Sb2Se2Te, sheet, two layers, parallel, Se over Se; PBE+D3 (remark: doubtful); valence band maximum below the vacuum level: 4.39 eV
cadmium iodide, nanosheet, two layers, turned 180°, I over a deeper I; LDA; valence band maximum below the vacuum level: 6.31 eV
Ge<sub>2</sub>Sb<sub>2</sub>S<sub>5</sub>, nanosheet; PBE0@PBE; valence band maximum below the vacuum level: 5.99 eV
bismuth sulfide, nanosheet, two layers, turned 180°, S over Bi; r2SCAN+D3(BJ); valence band maximum below the vacuum level: 6.36 eV
calcium chloride, nanosheet, two layers, parallel, Cl over a deeper Cl; PBEsol+D3(BJ); valence band maximum below the vacuum level: 8.01 eV
SnSb<sub>2</sub>Te<sub>4</sub>, nanosheet, two layers, turned 180°, Te over Sb; LDA (remark: doubtful); valence band maximum below the vacuum level: 4.99 eV
tungsten ditelluride, nanosheet, two layers, parallel, Te over a hollow; rev-vdW-DF2 (remark: doubtful); valence band maximum below the vacuum level: 4.86 eV
Bi<sub>2</sub>Se<sub>2</sub>Te, nanosheet, two layers, parallel, Se over Bi; PBE+D3(BJ); valence band maximum below the vacuum level: 5.53 eV